{"compound": "amorphous HfO2 between TiN(001) electrodes with 5.2 more O per nm²", "system": "O atom (bonded to 2 Ti at 1.94 to 2.00 Å and 2 Hf at 2.54 to 2.56 Å; 1.9 Å into the amorphous HfO2 from the electrode's outer plane) in a stack", "method": "LAK ΔSCF on r2SCAN geometries", "remark": "atoms' shifts narrowly missed their lab check; one small model of the interface; the stack has a lower, rebuilt form; the oxide's binding energies are probably too high", "core-level O 1s binding energy (from the Fermi level, calibrated to one measured line) [eV]": 529.36}
{"compound": "bare amorphous Al2O3", "system": "O atom (in OH; bonded to H, and to Al of the surface; accepting an H bond from O) of reacted H2O (split into OH (on Al) and H (on O)), coverage 0.90 per nm²", "method": "PBEsol ΔSCF on r2SCAN+rVV10 geometries", "remark": "one small patch, and a learned potential made the glass; other products may be lower", "core-level O 1s binding energy (from the vacuum level of the adsorbate-free surface, calibrated to one measured line) [eV]": 537.93, "core-level O 1s binding-energy shift (relative to the substrate's own line) [eV]": 1.04}
{"compound": "dried amorphous SiO2, with strained, exposed Si and 1.4 free OH per nm²", "system": "O atom (in C2H5O; bonded to C, and to Si of the surface) of reacted Si(OEt)4 (split into C6H15O3Si (on O) and C2H5O (on Si)), coverage 0.69 per nm²", "method": "HSE06 ΔSCF on r2SCAN+rVV10 geometries", "remark": "its lab check passed, but had no case like this; one small patch, and a learned potential made the glass; the surface is metastable, as it has a lower form; other products may be lower", "core-level O 1s binding energy (from the vacuum level of the adsorbate-free surface, calibrated to one measured line) [eV]": 537.80, "core-level O 1s binding-energy shift (relative to the substrate's own line) [eV]": -0.36}
{"compound": "aminated monoclinic HfO2(001), with 3.8 bridging NH2 and 3.8 bridging OH per nm²", "system": "surface O atom (bonded to H and 2 Hf; donating an H bond to Br; 0.4 Å below the adsorbate-free surface's top heavy atom) beside reacted HBr (split into Br (on Hf) and H (on O)), coverage 0.95 per nm²", "method": "PBEsol ΔSCF on r2SCAN+rVV10 geometries", "remark": "its lab check passed, but had no case like this; the surface is metastable, as it has a lower form; other products may be lower", "core-level O 1s binding energy (from the vacuum level of the adsorbate-free surface, calibrated to one measured line) [eV]": 536.12, "core-level O 1s binding-energy shift (relative to the substrate's own line) [eV]": 1.31}
{"compound": "bare amorphous InGaZnO4", "system": "surface O atom (bonded to 3 Zn, and to Si of the adsorbate; 1.5 Å below the adsorbate-free surface's top heavy atom) beside intact adsorbed SiH2I2, coverage 0.86 per nm²", "method": "r2SCAN ΔSCF on r2SCAN+rVV10 geometries", "remark": "its lab check passed, but had no case like this; one small patch, and a learned potential made the glass; at best metastable, as a reacted form is lower", "core-level O 1s binding energy (from the vacuum level of the adsorbate-free surface, calibrated to one measured line) [eV]": 537.64, "core-level O 1s binding-energy shift (relative to the substrate's own line) [eV]": 1.60, "initial-state part of the O 1s shift (relative to the substrate's own line) [eV]": 1.38, "final-state (screening) part of the O 1s shift (relative to the substrate's own line) [eV]": 0.22}
{"compound": "p(2×2)-O/Ir(111) (0.25 ML, fcc hollow)", "system": "O atom (bonded to C) of intact adsorbed COS, surface concentration Γ = 0.98 nm⁻²", "method": "r2SCAN ΔSCF on r2SCAN+rVV10 geometries", "remark": "its lab check passed, but had no case like this; at best metastable, as a reacted form is lower", "core-level O 1s binding energy (from the Fermi level, calibrated to one measured line) [eV]": 530.17}
{"compound": "Mo(110), with half a layer of O in threefold hollows (2×1)", "system": "O atom (bonded to C, and to 2 Mo of the surface) of intact adsorbed EtCOOH, coverage 0.89 per nm²", "method": "RPBE ΔSCF on r2SCAN+rVV10 geometries", "remark": "its lab check passed, but had no case like this", "core-level O 1s binding energy (from the Fermi level, calibrated to one measured line) [eV]": 532.78}
{"compound": "2×1-reconstructed Si(100) slab with both atoms of every dimer singly H-terminated", "system": "O atom (in C3H7O; bonded to C, and to Si of the surface) of reacted acetone (turned into C3H7O (with H from the slab, on Si)), surface concentration Γ = 0.85 nm⁻²", "method": "PBEsol ΔSCF on r2SCAN+rVV10 geometries", "remark": "other products may be lower", "core-level O 1s binding energy (from the vacuum level of the adsorbate-free surface, calibrated to one measured line) [eV]": 536.15}
{"compound": "bare (010) β-Ga2O3", "system": "O atom (in C5HF6O2; bonded to C; accepting an H bond from O) of reacted hexafluoroacetylacetone (enol) (split into C5HF6O2 (on Ga and O) and H (on O)), surface concentration Γ = 0.73 nm⁻²", "method": "r2SCAN ΔSCF on r2SCAN+rVV10 geometries", "remark": "its lab check passed, but had no case like this; the surface is metastable, as it has a lower form; other products may be lower", "core-level O 1s binding energy (from the vacuum level of the adsorbate-free surface, calibrated to one measured line) [eV]": 537.60, "core-level O 1s binding-energy shift (relative to the substrate's own line) [eV]": 1.26, "initial-state part of the O 1s shift (relative to the substrate's own line) [eV]": 0.67, "final-state (screening) part of the O 1s shift (relative to the substrate's own line) [eV]": 0.59}